Calculated properties

hybrid DFT (HSE06) predicts that TaTiN3 in P2_1/c has a density of 9.47 g/cm³ and an energy above competing phases of 195 meV/atom.
DFT (r2SCAN) predicts that cubic antiperovskite PbSr3O has a density of 5.85 g/cm³, an energy above competing phases of -46 meV/atom and a cohesive energy of 3.87 eV/atom.
DFT (r2SCAN) predicts that Eu4H9 in I4/mmm has a density of 6.01 g/cm³, an energy above competing phases of -2 meV/atom, a cohesive energy of 2.92 eV/atom and a states at Fermi level of 0.77 per eV per atom.
DFT (r2SCAN) gives SnBeP2 in I-42d a density of 3.96 g/cm³, an energy above competing phases of 5 meV/atom and a cohesive energy of 3.75 eV/atom.
optB88-vdW gives In3Te4 in R-3m a density of 6.38 g/cm³, an energy above competing phases of 12 meV/atom and a states at Fermi level of 0.22 per eV per atom.
Experiment gives ZrSe2 (P-3m1) a density of 5.48 g/cm³ (hexagonal). r2SCAN+D4 gives CdI2-type ZrSe2 a density of 5.29 g/cm³ and an energy above competing phases of -134 meV/atom.
DFT (r2SCAN) predicts that Ni6Ca2As5 in I4/mmm has a density of 6.62 g/cm³, an energy above competing phases of 30 meV/atom, a cohesive energy of 4.17 eV/atom and a states at Fermi level of 0.61 per eV per atom.
DFT (r2SCAN) predicts that LuPa2O6 in Immm has a density of 10.42 g/cm³, an energy above competing phases of -2 meV/atom, a cohesive energy of 7.69 eV/atom and a states at Fermi level of 0.31 per eV per atom.
DFT (r2SCAN) predicts that Sc3SbTe2 in R-3m has a density of 5.53 g/cm³, an energy above competing phases of -2 meV/atom, a cohesive energy of 4.49 eV/atom and a states at Fermi level of 0.50 per eV per atom.
DFT (r2SCAN) gives Co4Fe5Ge in C2/m a density of 8.45 g/cm³, an energy above competing phases of 13 meV/atom, a cohesive energy of 4.79 eV/atom and a states at Fermi level of 0.30 per eV per atom.
DFT (r2SCAN) gives IrOsTaMg in F-43m a density of 15.98 g/cm³ and a cohesive energy of 6.77 eV/atom.
DFT (r2SCAN) gives Ca2FeN2 in C2/m a density of 3.50 g/cm³, an energy above competing phases of -28 meV/atom and a cohesive energy of 4.59 eV/atom.
hybrid DFT (HSE06) gives Pr2Sn2O7 in Fd-3m a density of 6.95 g/cm³ and an energy above competing phases of -117 meV/atom.
DFT (r2SCAN) predicts that ReSi23O48 in P1 has a density of 1.58 g/cm³, an energy above competing phases of 73 meV/atom and a cohesive energy of 6.38 eV/atom.
r2SCAN+rVV10 predicts that wurtz-stannite CdLi2GeS4 has a density of 3.24 g/cm³, an energy above competing phases of -11 meV/atom and a cohesive energy of 3.61 eV/atom.
When TbAgSe2 (tetragonal, AgYbS2 type, I41md) is measured, the density is 7.17 g/cm³ (X-ray). rev-vdW-DF2 predicts that TbAgSe2 in I41md has a density of 7.17 g/cm³ and an energy above competing phases of 71 meV/atom.